First-principles data

zirconium titanium nitride (ZrTiN2) in #156, (0001)-plane biaxial strain: -0.5% by DFT-LDA -> DOS within ~0.4 eV of EF 0.365 states/eV per atom, strain energy 0.795 meV/atom, average of the two in-plane principal stresses (tension taken as positive) -2.458 GPa
vanadium selenide (VSe) in #63, (001)-plane biaxial strain: +3% by HSE -> magnetization M 0.00 μ_B/atom